{"formula": "Al diffusion along the coincidence interface of Rh(111) with N-terminated TiN(111)", "case": "matched at 16:13 surface cells, rotated by 13.9°, TiN strained by -0.4% and -0.4%", "xc": "RPBE", "remark": "the same calculation in r2SCAN missed its lab check; an idealized interface", "energy of the substitutional Al above the most stable state of Al there [eV]": 0.00, "energy of the pair of substitutional Al and a vacancy on Rh sites above the most stable state of Al there [eV]": 0.25}
{"formula": "Al diffusing through the bulk of bcc Mo", "xc": "RPBE", "remark": "the same calculation in r2SCAN missed its lab check", "energy of the substitutional Al above the most stable state of Al there [eV]": 0.00, "energy of the pair of substitutional Al and a vacancy on Mo sites above the most stable state of Al there [eV]": 2.67}
{"formula": "Al diffusion along the Σ11 (332)[1-10] symmetric tilt grain boundary in fcc Cu", "xc": "PBEsol", "remark": "the same calculation in r2SCAN missed its lab check", "energy of the substitutional Al above the most stable state of Al there [eV]": 0.00, "energy of the pair of substitutional Al and a vacancy on Cu sites above the most stable state of Al there [eV]": 0.50, "energy of the Al interstitial or interstitialcy above the most stable state of Al there [eV]": 0.80}
{"formula": "GB diffusion of Al in fcc Ir, Σ9 (221)[11̄0] symmetric tilt boundary", "xc": "PBEsol", "remark": "the same calculation in r2SCAN missed its lab check", "energy of the substitutional Al above the most stable state of Al there [eV]": 0.00, "energy of the pair of substitutional Al and a vacancy on Ir sites above the most stable state of Al there [eV]": 1.31, "energy of the Al interstitial or interstitialcy above the most stable state of Al there [eV]": 1.26}
{"formula": "Al diffusion along the coherent interface of Cu(111) with two sheets of h-BN", "case": "matched at 1:1 surface cells, rotated by 0°, BN strained by 0.7% and 0.7%", "xc": "RPBE+D4", "remark": "the same calculation in r2SCAN missed its lab check; an idealized interface", "energy of the substitutional Al above the most stable state of Al there [eV]": 0.00, "energy of the pair of substitutional Al and a vacancy on Cu sites above the most stable state of Al there [eV]": 1.22, "energy of the Al interstitial or interstitialcy above the most stable state of Al there [eV]": 1.43}